Relaxed structures from a DFT study of F on O's site in La2O3 (P-3m1)

They can include metastable forms and reference structures, such as a clean host or a free molecule. Learned potentials proposed many of the starting structures, and made any amorphous part.

A periodic cell (FLa48O71, charge -1), relaxed in HSE06:
120
Lattice="0 13.6321 0 11.8057 -6.816 0 0 -6.816 -12.254" pbc="T T T"
O 0.015 -6.801 -12.25
O 9.878 -10.264 -12.242
O 5.897 -10.19 -12.245
O 7.913 -6.875 -12.188
O 3.833 -6.819 -12.231
O 1.918 -3.515 -12.241
O 9.903 -3.434 -12.205
O 0.037 -0.007 -12.238
O 3.924 0.103 -12.182
O 7.877 0.083 -12.192
O 1.986 3.459 -12.245
La 7.873 -4.564 -10.77
La 1.969 -1.106 -10.758
La 5.887 -1.101 -10.781
La 9.822 -1.148 -10.764
La 11.803 -11.363 -10.703
La 5.93 -7.955 -10.744
La 9.835 -7.958 -10.746
La 3.931 -4.548 -10.736
La 11.796 -4.534 -10.735
La 3.936 2.276 -10.713
La 7.889 2.253 -10.719
La 1.984 5.666 -10.713
O 7.885 -9.101 -10.061
O 5.9 -5.69 -10.091
O 9.834 -5.689 -10.091
O 0.008 -2.276 -10.085
O 3.928 -2.261 -10.124
O 7.845 -2.274 -10.142
O 1.971 1.158 -10.061
O 5.906 1.15 -10.052
O 0.002 4.55 -10.08
O 1.968 -5.694 -10.049
O 9.843 1.122 -10.047
O 3.953 4.555 -10.045
O 5.922 -7.953 -8.287
O 9.855 -7.945 -8.306
O 0.009 -4.546 -8.269
O 3.934 -4.526 -8.31
O 7.874 -4.535 -8.333
O 11.788 -4.549 -8.303
O 9.825 -1.165 -8.326
O 1.961 -1.129 -8.324
O 5.895 -1.134 -8.342
O 7.872 2.265 -8.264
O 1.97 5.671 -8.277
O 3.948 2.282 -8.238
La 11.803 -9.097 -7.662
La 9.809 -5.681 -7.668
La 3.929 -2.252 -7.681
La 7.851 -2.259 -7.683
La 11.8 -2.279 -7.659
La 5.905 -5.684 -7.637
La 1.968 1.145 -7.622
La 5.921 1.116 -7.633
La 9.831 1.112 -7.618
La 7.897 4.549 -7.623
La 3.953 4.574 -7.63
La 1.991 7.94 -7.642
O 7.919 -6.775 -6.183
O 7.888 -0.096 -6.209
O 9.878 3.445 -6.156
O 3.909 6.876 -6.207
O 5.921 -3.424 -6.143
O 9.879 -3.44 -6.09
O 1.975 -3.34 -6.1
O 3.896 -0.094 -6.15
O 0.069 0.025 -6.079
O 11.764 -0.01 -6.132
O 1.859 3.393 -6.12
O 5.915 3.425 -6.098
La 11.727 -4.481 -4.672
La 1.989 -1.244 -4.671
La 9.898 -7.923 -4.609
La 3.944 -4.582 -4.615
La 7.857 -4.557 -4.612
La 5.894 -1.199 -4.624
La 9.803 -1.119 -4.605
La 11.777 2.264 -4.612
La 4.128 2.384 -4.608
La 1.9 5.69 -4.617
La 7.806 2.347 -4.534
La 5.926 5.598 -4.533
O 9.828 -5.662 -3.957
O 3.929 -2.313 -3.954
O 5.932 1.005 -4.049
F 1.98 1.135 -4.03
O 9.835 1.135 -3.965
O 3.831 4.635 -4.042
O 7.999 4.628 -3.979
O 1.958 7.954 -3.975
O 5.905 7.954 -3.962
O 0.016 11.335 -3.955
O 7.87 -2.284 -3.948
O 11.763 -2.267 -3.944
O 7.88 -4.521 -2.169
O 9.845 -1.158 -2.151
O 1.956 -1.102 -2.238
O 5.887 -1.127 -2.162
O 0.028 2.241 -2.242
O 3.771 2.173 -2.249
O 1.968 5.661 -2.153
O 0.027 9.085 -2.169
O 3.92 9.102 -2.178
O 7.984 2.205 -2.106
O 9.853 5.686 -2.137
O 5.896 5.812 -2.095
La 5.878 1.25 -1.616
La 4.026 4.454 -1.616
La 7.784 4.494 -1.578
La 9.832 -5.677 -1.521
La 3.918 -2.246 -1.521
La 7.852 -2.245 -1.514
La 9.892 1.108 -1.505
La 0.017 4.505 -1.517
La 11.804 4.54 -1.519
La 1.991 7.928 -1.521
La 5.901 8.018 -1.503
La 1.926 1.111 -1.387
O 5.85 3.367 -0.041

A periodic cell (FLa48O71, net moment 1 μB), relaxed in HSE06:
120
Lattice="0 13.6321 0 11.8057 -6.816 0 0 -6.816 -12.254" pbc="T T T"
O 9.84 -10.201 -12.228
O 3.947 -6.822 -12.238
O 7.876 -6.817 -12.245
O 1.966 -3.385 -12.228
O 9.83 -3.416 -12.228
O 3.93 -0.001 -12.245
O 7.859 -0.006 -12.237
O 1.976 3.4 -12.229
La 3.919 -4.548 -10.758
La 7.887 2.268 -10.758
La 5.924 -7.954 -10.735
La 9.831 -7.934 -10.723
La 7.862 -4.557 -10.733
La 0 -4.449 -10.717
La 9.763 -1.182 -10.719
La 1.974 -1.118 -10.723
La 5.882 -1.138 -10.735
La 0 2.292 -10.745
La 3.944 2.259 -10.733
La 2.043 5.634 -10.719
O 7.885 -9.087 -10.079
O 1.924 -5.704 -10.146
O 5.895 -5.685 -10.092
O 9.836 -5.668 -10.073
O 3.921 -2.271 -10.079
O 7.847 -2.283 -10.075
O 0 -2.242 -10.057
O 1.97 1.148 -10.073
O 5.91 1.131 -10.092
O 9.882 1.112 -10.146
O 3.959 4.533 -10.075
O 0 4.591 -10.133
O 5.916 -7.957 -8.303
O 9.84 -7.938 -8.277
O 3.913 -4.553 -8.334
O 0 -4.523 -8.322
O 7.855 -4.544 -8.299
O 1.965 -1.121 -8.277
O 5.89 -1.141 -8.303
O 9.818 -1.149 -8.326
O 0 2.297 -8.307
O 3.951 2.272 -8.299
O 7.893 2.263 -8.334
O 1.988 5.667 -8.325
La 5.885 -5.69 -7.655
La 5.921 1.126 -7.655
La 9.841 1.132 -7.669
La 1.965 7.948 -7.669
La 9.829 -5.657 -7.636
La 0 -2.263 -7.612
La 3.919 -2.278 -7.635
La 7.856 -2.273 -7.63
La 1.977 1.159 -7.636
La 3.95 4.543 -7.63
La 7.887 4.538 -7.635
La 0 4.553 -7.649
O 1.967 -3.455 -6.161
O 9.806 -3.385 -6.159
O 7.875 0.004 -6.163
O 2 3.431 -6.159
O 9.839 3.361 -6.161
O 0 6.796 -6.168
O 3.931 6.82 -6.163
O 7.837 -6.792 -6.13
O 5.866 -3.404 -6.131
O 0 0.019 -6.112
O 3.969 0.025 -6.13
O 5.94 3.412 -6.131
La 9.9 -7.903 -4.561
La 3.907 -4.532 -4.613
La 7.814 -4.521 -4.635
La 9.832 -1.165 -4.616
La 1.906 -1.087 -4.561
La 5.869 -1.119 -4.612
La 0 2.203 -4.562
La 3.992 2.295 -4.636
La 7.899 2.284 -4.613
La 1.974 5.651 -4.616
La 5.936 5.697 -4.612
La 0 9.033 -4.641
O 9.741 -5.616 -3.964
O 3.906 -2.258 -3.954
O 7.848 -2.256 -3.966
O 5.93 1.144 -3.952
O 9.839 1.11 -3.96
O 2.065 1.2 -3.964
O 0 4.523 -3.96
O 3.958 4.559 -3.966
O 7.9 4.558 -3.953
O 1.967 7.926 -3.96
O 5.876 7.96 -3.952
O 0 11.252 -3.981
O 7.853 -4.533 -2.164
O 5.901 -1.125 -2.17
O 9.828 -1.141 -2.175
O 3.953 2.283 -2.165
O 7.883 2.268 -2.166
O 1.977 5.675 -2.175
O 5.905 5.691 -2.17
O 0 9.073 -2.172
O 3.923 9.084 -2.167
O 2.001 -1.153 -2.103
O 0 2.316 -2.098
O 9.805 5.663 -2.102
La 9.808 -5.66 -1.586
La 1.998 1.156 -1.586
La 0 11.327 -1.594
La 3.95 -2.279 -1.513
La 7.862 -2.262 -1.521
La 5.914 1.14 -1.516
La 9.838 1.125 -1.519
La 7.856 4.537 -1.512
La 0 4.567 -1.514
La 3.943 4.554 -1.521
La 1.968 7.942 -1.519
La 5.892 7.956 -1.516
O 5.915 -3.407 -0.001
F 0 -0.003 -0.018
O 5.891 3.409 -0.001
O 0 6.828 -0.001

A periodic cell (FLa48O71, charge +1), relaxed in HSE06:
120
Lattice="0 13.6321 0 11.8057 -6.816 0 0 -6.816 -12.254" pbc="T T T"
O 9.838 -10.213 -12.218
O 1.969 -3.408 -12.232
O 5.902 3.408 -12.232
La 5.878 -7.947 -10.757
La 9.838 -1.155 -10.761
La 1.993 -1.131 -10.757
La 11.8 -11.347 -10.728
La 9.838 -7.961 -10.731
La 7.864 -4.562 -10.737
La 3.915 -4.535 -10.733
La 5.918 -1.13 -10.737
La 0.007 2.254 -10.737
La 3.956 2.281 -10.733
La 7.876 2.285 -10.727
La 1.953 5.686 -10.737
O 7.847 -9.071 -10.074
O 1.945 -5.67 -10.063
O 5.888 -5.674 -10.091
O 9.838 -5.697 -10.073
O 0.023 -2.255 -10.074
O 3.951 -2.266 -10.081
O 7.875 -2.289 -10.091
O 11.802 -2.289 -10.091
O 1.983 1.142 -10.091
O 5.926 1.146 -10.063
O 9.838 1.112 -10.084
O 3.92 4.55 -10.081
O 11.764 -11.334 -8.259
O 9.838 -7.996 -8.26
O 5.88 -7.94 -8.309
O 7.866 -4.559 -8.296
O 3.924 -4.536 -8.292
O 9.838 -1.159 -8.314
O 1.991 -1.124 -8.309
O 5.92 -1.133 -8.293
O 0.005 2.257 -8.296
O 3.947 2.28 -8.292
O 7.913 2.298 -8.259
O 1.951 5.683 -8.293
La 0.071 -2.229 -7.677
La 9.838 1.055 -7.682
La 7.8 4.587 -7.677
La 5.885 -5.667 -7.649
La 9.838 -5.694 -7.642
La 3.957 -2.264 -7.645
La 7.869 -2.294 -7.649
La 1.986 1.149 -7.649
La 5.918 1.143 -7.638
La 0.002 4.522 -7.649
La 3.914 4.552 -7.645
La 1.953 7.959 -7.638
O 7.88 -6.83 -6.127
O 11.797 -6.83 -6.127
O 1.951 -3.408 -6.127
O 5.904 -3.408 -6.127
O 9.838 -3.408 -6.127
O 3.935 0 -6.127
O 7.88 0.014 -6.127
O 11.797 0.014 -6.127
O 1.967 3.408 -6.127
O 5.92 3.408 -6.127
F 9.839 3.408 -6.127
O 3.936 6.816 -6.127
La 9.838 -7.87 -4.572
La 3.957 -4.552 -4.609
La 7.869 -4.522 -4.605
La 1.953 -1.142 -4.616
La 5.885 -1.148 -4.605
La 9.838 -1.121 -4.611
La 7.8 2.229 -4.577
La 0.002 2.295 -4.605
La 3.914 2.265 -4.609
La 1.986 5.668 -4.605
La 5.918 5.674 -4.616
La 0.071 9.045 -4.577
O 3.924 -2.28 -3.962
O 7.866 -2.257 -3.958
O 1.951 1.134 -3.961
O 9.838 1.18 -3.994
O 3.947 4.536 -3.962
O 7.913 4.518 -3.995
O 11.764 4.519 -3.995
O 0.005 4.559 -3.958
O 5.92 7.949 -3.961
O 9.838 -5.657 -3.94
O 5.88 1.124 -3.945
O 1.991 7.94 -3.945
O 7.875 -4.527 -2.163
O 11.802 -4.527 -2.163
O 1.945 -1.145 -2.191
O 5.888 -1.141 -2.163
O 9.838 -1.118 -2.181
O 3.92 2.267 -2.173
O 7.848 2.255 -2.18
O 1.983 5.675 -2.163
O 5.926 5.671 -2.191
O 9.838 5.705 -2.17
O 0.023 9.071 -2.18
O 3.951 9.083 -2.173
La 9.838 -5.66 -1.493
La 3.915 -2.281 -1.521
La 7.864 -2.254 -1.517
La 1.953 1.131 -1.517
La 5.878 1.131 -1.497
La 9.838 1.146 -1.523
La 3.956 4.535 -1.521
La 7.876 4.532 -1.526
La 11.8 4.532 -1.526
La 0.007 4.562 -1.517
La 1.993 7.947 -1.497
La 5.918 7.947 -1.517
O 0.003 0 0
O 3.913 0 0
O 7.87 0 0
O 5.901 3.408 -0.022
O 9.838 3.397 -0.036
O 0.001 6.816 0
O 3.958 6.816 0
O 7.868 6.816 0
O 1.97 10.224 -0.022

A periodic cell (FLa48O71, charge +1), relaxed in HSE06:
120
Lattice="0 13.6321 0 11.8057 -6.816 0 0 -6.816 -12.254" pbc="T T T"
La 5.925 -7.96 -10.738
La 9.837 -7.929 -10.733
La 7.853 -4.556 -10.734
La 0.001 -4.461 -10.701
La 3.921 -4.55 -10.744
La 9.768 -1.178 -10.705
La 1.97 -1.113 -10.733
La 5.882 -1.143 -10.738
La 0.001 2.288 -10.74
La 3.954 2.26 -10.734
La 7.886 2.266 -10.744
La 2.039 5.638 -10.705
O 7.888 -9.09 -10.09
O 1.927 -5.705 -10.123
O 5.892 -5.688 -10.091
O 9.834 -5.664 -10.086
O 3.92 -2.274 -10.09
O 7.848 -2.283 -10.074
O 0.001 -2.247 -10.068
O 5.915 1.128 -10.091
O 9.881 1.111 -10.123
O 1.973 1.152 -10.086
O 3.959 4.533 -10.074
O 0.001 4.589 -10.122
O 5.919 -7.957 -8.302
O 9.843 -7.934 -8.291
O 3.914 -4.553 -8.32
O 0.001 -4.519 -8.298
O 7.856 -4.549 -8.292
O 9.816 -1.152 -8.308
O 1.965 -1.118 -8.291
O 5.888 -1.141 -8.302
O 0.001 2.291 -8.309
O 3.951 2.267 -8.292
O 7.894 2.263 -8.32
O 1.992 5.664 -8.308
La 9.845 1.125 -7.655
La 0.001 4.554 -7.651
La 1.963 7.941 -7.655
La 5.884 -5.689 -7.649
La 9.832 -5.661 -7.645
La 0.001 -2.251 -7.621
La 3.921 -2.277 -7.646
La 7.846 -2.277 -7.626
La 5.924 1.128 -7.65
La 1.975 1.155 -7.645
La 3.961 4.539 -7.626
La 7.886 4.539 -7.646
O 0.001 6.806 -6.164
O 7.869 -6.815 -6.107
O 1.972 -3.408 -6.129
O 5.882 -3.408 -6.128
O 9.837 -3.407 -6.129
O 0.001 0.012 -6.094
O 3.939 0.001 -6.107
O 7.869 0.001 -6.149
O 1.971 3.409 -6.129
O 5.926 3.408 -6.128
O 9.836 3.408 -6.129
O 3.939 6.817 -6.149
La 9.844 -7.939 -4.602
La 3.921 -4.538 -4.611
La 7.846 -4.538 -4.631
La 9.832 -1.153 -4.612
La 1.963 -1.123 -4.602
La 5.884 -1.126 -4.608
La 0.001 2.263 -4.605
La 3.962 2.278 -4.631
La 7.886 2.278 -4.611
La 1.976 5.663 -4.612
La 5.924 5.69 -4.608
La 0.001 9.069 -4.635
O 7.856 -2.266 -3.965
O 5.919 1.142 -3.955
O 9.843 1.12 -3.966
O 3.951 4.55 -3.965
O 1.965 7.936 -3.966
O 5.888 7.958 -3.955
O 0.001 11.336 -3.96
O 9.816 -5.662 -3.949
O 3.913 -2.262 -3.937
O 1.992 1.154 -3.949
O 0.001 4.527 -3.948
O 7.894 4.554 -3.937
O 7.848 -4.531 -2.183
O 9.834 -1.15 -2.171
O 5.892 -1.127 -2.166
O 3.959 2.285 -2.183
O 7.888 2.276 -2.167
O 1.973 5.666 -2.171
O 5.915 5.689 -2.166
O 0.001 9.065 -2.189
O 3.92 9.092 -2.167
O 1.926 -1.11 -2.134
O 0.001 2.228 -2.135
O 9.881 5.706 -2.134
La 9.768 -5.636 -1.552
La 2.039 1.18 -1.552
La 0.001 11.279 -1.557
La 3.921 -2.265 -1.513
La 7.853 -2.258 -1.523
La 5.926 1.145 -1.519
La 9.837 1.114 -1.523
La 0.001 4.53 -1.517
La 3.954 4.558 -1.523
La 7.886 4.551 -1.513
La 1.97 7.93 -1.523
La 5.882 7.961 -1.519
O 5.903 -3.407 -0.002
O 9.849 -3.421 -0.001
F 0.001 0 -0.001
O 3.918 0.001 -0.002
O 7.873 0.001 -0.002
O 1.958 3.395 -0.001
O 5.904 3.409 -0.002
O 9.85 3.423 -0.002
O 0.001 6.816 -0.002
O 3.934 6.817 -0.002
O 7.89 6.817 -0.002
O 1.958 10.238 -0.002

A periodic cell (FLa48O71, net moment 1 μB), relaxed in HSE06:
120
Lattice="0 13.6321 0 11.8057 -6.816 0 0 -6.816 -12.254" pbc="T T T"
O 5.903 -10.201 -12.252
O 7.886 -6.838 -12.222
O 9.864 -3.412 -12.229
O 0.019 -0.006 -12.244
O 3.929 0.045 -12.217
O 7.881 0.039 -12.225
La 9.846 -7.95 -10.752
La 7.868 -4.555 -10.758
La 1.97 -1.111 -10.752
La 5.886 -1.114 -10.769
La 9.818 -1.145 -10.756
La 11.803 -11.362 -10.71
La 5.928 -7.953 -10.747
La 3.933 -4.547 -10.727
La 11.798 -4.533 -10.74
La 3.94 2.28 -10.732
La 7.884 2.262 -10.735
La 1.975 5.668 -10.721
O 7.891 -9.092 -10.083
O 1.967 -5.693 -10.055
O 5.9 -5.686 -10.082
O 9.834 -5.682 -10.093
O 0.008 -2.274 -10.086
O 3.928 -2.266 -10.104
O 7.845 -2.272 -10.116
O 11.801 -2.264 -10.083
O 5.908 1.145 -10.078
O 9.841 1.126 -10.062
O 1.97 1.156 -10.084
O 3.95 4.556 -10.07
O 5.921 -7.959 -8.298
O 9.856 -7.942 -8.304
O 0.008 -4.542 -8.273
O 3.93 -4.531 -8.293
O 7.876 -4.535 -8.315
O 11.792 -4.542 -8.303
O 9.824 -1.157 -8.312
O 1.964 -1.129 -8.313
O 5.89 -1.128 -8.322
O 3.948 2.282 -8.278
O 7.869 2.275 -8.287
O 1.968 5.666 -8.279
La 9.818 -5.677 -7.667
La 0 -2.277 -7.663
La 3.932 -2.261 -7.671
La 7.846 -2.259 -7.67
La 11.794 -2.27 -7.661
La 5.917 1.13 -7.652
La 5.905 -5.686 -7.639
La 1.972 1.148 -7.636
La 9.83 1.123 -7.63
La 3.953 4.564 -7.648
La 7.898 4.552 -7.642
La 1.98 7.936 -7.642
O 7.891 -6.797 -6.163
O 7.881 -0.043 -6.179
O 3.929 6.846 -6.177
O 5.917 -3.411 -6.141
O 9.882 -3.436 -6.087
O 1.971 -3.343 -6.091
O 0.062 0.03 -6.076
O 3.889 -0.023 -6.117
O 11.781 -0.005 -6.136
O 1.923 3.361 -6.097
O 5.888 3.406 -6.096
O 9.847 3.427 -6.148
La 11.724 -4.487 -4.674
La 1.978 -1.239 -4.672
La 9.875 -7.931 -4.613
La 3.942 -4.57 -4.615
La 7.857 -4.545 -4.613
La 5.896 -1.168 -4.621
La 9.814 -1.12 -4.609
La 7.843 2.318 -4.57
La 11.788 2.262 -4.613
La 4.083 2.36 -4.634
La 5.922 5.643 -4.568
La 1.93 5.683 -4.618
O 9.825 -5.666 -3.963
O 3.934 -2.301 -3.962
O 7.866 -2.273 -3.955
O 11.778 -2.262 -3.957
F 1.978 1.137 -4.006
O 5.927 1.058 -4.008
O 9.834 1.138 -3.965
O 3.876 4.607 -4.004
O 7.952 4.599 -3.968
O 1.962 7.948 -3.972
O 5.904 7.954 -3.964
O 0.006 11.34 -3.962
O 7.876 -4.527 -2.172
O 1.961 -1.096 -2.241
O 5.888 -1.123 -2.165
O 9.842 -1.146 -2.161
O 0.034 2.245 -2.246
O 3.82 2.207 -2.249
O 1.97 5.663 -2.16
O 9.85 5.687 -2.155
O 0.016 9.086 -2.171
O 3.925 9.097 -2.175
O 7.94 2.237 -2.144
O 5.903 5.762 -2.137
La 5.883 1.207 -1.581
La 3.988 4.489 -1.58
La 7.832 4.523 -1.556
La 9.842 -5.671 -1.527
La 3.918 -2.252 -1.528
La 7.855 -2.252 -1.52
La 9.867 1.122 -1.511
La 0.008 4.513 -1.526
La 1.981 7.934 -1.524
La 5.903 7.993 -1.51
La 0.007 11.362 -1.526
La 1.944 1.123 -1.394
O 9.882 -3.441 -0.007
O 0.031 0.023 -0.008
O 3.861 0.019 0.001
O 1.945 3.323 -0.002
O 5.856 3.377 -0.034
O 1.975 10.278 -0.006

A periodic cell (FLa48O71, charge -1), relaxed in HSE06:
120
Lattice="0 13.6321 0 11.8057 -6.816 0 0 -6.816 -12.254" pbc="T T T"
O 9.841 -10.141 -12.193
O 3.993 -6.85 -12.208
O 7.883 -6.821 -12.226
O 9.792 -3.447 -12.195
O 1.967 -3.326 -12.193
O 3.925 -0.005 -12.225
O 7.814 -0.033 -12.209
O 2.016 3.369 -12.195
La 3.921 -4.548 -10.768
La 7.886 2.269 -10.768
La 5.923 -7.95 -10.73
La 9.826 -7.941 -10.71
La 7.874 -4.562 -10.729
La 0.001 -4.431 -10.736
La 9.754 -1.189 -10.736
La 1.982 -1.125 -10.71
La 5.884 -1.134 -10.73
La 0.001 2.291 -10.747
La 3.933 2.254 -10.729
La 2.054 5.627 -10.736
O 1.924 -5.703 -10.176
O 9.883 1.114 -10.177
O 0.001 4.588 -10.151
O 7.884 -9.088 -10.06
O 5.899 -5.684 -10.086
O 9.842 -5.673 -10.052
O 3.924 -2.273 -10.06
O 7.845 -2.288 -10.069
O 1.965 1.143 -10.052
O 5.909 1.132 -10.086
O 3.963 4.528 -10.068
O 0.001 -2.234 -10.036
O 5.914 -7.958 -8.297
O 3.913 -4.558 -8.345
O 0.001 -4.525 -8.345
O 7.858 -4.545 -8.299
O 5.894 -1.142 -8.297
O 9.821 -1.146 -8.345
O 0.001 2.302 -8.297
O 3.949 2.271 -8.298
O 7.895 2.258 -8.345
O 1.987 5.67 -8.345
O 9.84 -7.942 -8.25
O 1.968 -1.126 -8.249
La 5.889 -5.692 -7.655
La 5.919 1.124 -7.655
La 9.842 1.136 -7.684
La 0.001 4.556 -7.653
La 1.966 7.952 -7.683
La 9.828 -5.654 -7.623
La 0.001 -2.276 -7.6
La 3.923 -2.284 -7.625
La 7.867 -2.273 -7.632
La 1.979 1.162 -7.623
La 3.941 4.542 -7.632
La 7.885 4.533 -7.625
O 1.966 -3.503 -6.188
O 9.786 -3.36 -6.183
O 7.886 0.005 -6.166
O 9.841 3.313 -6.187
O 2.021 3.456 -6.183
O 0.001 6.79 -6.178
O 3.922 6.82 -6.166
O 7.807 -6.774 -6.143
O 5.858 -3.41 -6.135
O 0.001 0.027 -6.099
O 4.001 0.042 -6.142
O 5.95 3.406 -6.135
La 3.9 -4.536 -4.614
La 7.795 -4.515 -4.633
La 9.832 -1.169 -4.618
La 5.865 -1.119 -4.613
La 4.012 2.3 -4.633
La 7.907 2.281 -4.614
La 1.975 5.647 -4.618
La 5.942 5.697 -4.613
La 0.001 9.013 -4.642
La 9.934 -7.881 -4.536
La 1.874 -1.065 -4.536
La 0.001 2.17 -4.536
O 9.706 -5.592 -3.993
O 3.913 -2.266 -3.965
O 7.848 -2.254 -3.967
O 9.839 1.105 -3.954
O 2.101 1.225 -3.992
O 0.001 4.533 -3.966
O 3.959 4.561 -3.967
O 7.895 4.551 -3.965
O 1.969 7.921 -3.954
O 0.001 11.212 -4.017
O 5.937 1.139 -3.948
O 5.871 7.955 -3.948
O 7.865 -4.541 -2.152
O 5.917 -1.127 -2.173
O 9.823 -1.128 -2.178
O 3.942 2.275 -2.152
O 7.875 2.254 -2.165
O 1.984 5.688 -2.178
O 5.89 5.689 -2.173
O 0.001 9.088 -2.166
O 3.932 9.069 -2.165
O 2.063 -1.189 -2.071
O 0.001 2.386 -2.06
O 9.745 5.626 -2.071
La 9.864 -5.693 -1.622
La 1.944 1.123 -1.622
La 0.001 11.387 -1.632
La 3.983 -2.298 -1.512
La 7.878 -2.27 -1.519
La 5.901 1.131 -1.512
La 9.842 1.14 -1.514
La 3.929 4.545 -1.519
La 7.824 4.518 -1.511
La 0.001 4.605 -1.511
La 5.907 7.947 -1.512
La 1.966 7.956 -1.514
O 5.934 -3.412 0
F 0.001 -0.01 -0.028
O 5.873 3.404 -0.001
O 0.001 6.847 -0.001
